Simulation summary

PBEsol on r2SCAN geometries predicts that O on C's site (2.0 Å into the electrode from the electrode's outer plane; nearest its centre are O at 0.0 Å, Ti at 2.1 Å and Ti at 2.1 Å) in a stack of amorphous HfO$_{2}$ layer between (001)-oriented Ti$_{3}$AlC electrodes (remark: atoms' shifts narrowly missed their lab check; one small model of the interface; the stack's own moments are left out) has a mean initial-state Ti 2p core-level shift (CLS) in binding energy due to the defect for 2 atoms at 2.1 Å from its centre (lower in value of 2 inequivalent sets there) of 0.13 eV, an average initial-state Ti 2p BE shift due to the defect for the 3 atoms in the higher-valued of 2 groups 2.1 Å from its center of 0.17 eV, an initial-state contribution to the defect-induced Ti 2p binding-energy shift of an atom 2.2 Å from the defect's center of 0.08 eV, a change in Al 2p binding energy on introducing the defect (initial-state model, 3-atom average at 3.5 Å from the defect centre) of 0.02 eV, a change in Al 2p binding energy on introducing the defect (initial-state model, 5-atom average at 3.6 Å from the defect centre) of 0.03 eV and an initial-state contribution to the defect-induced O 1s binding-energy shift of an atom 4.1 Å from the defect's center of 0.11 eV.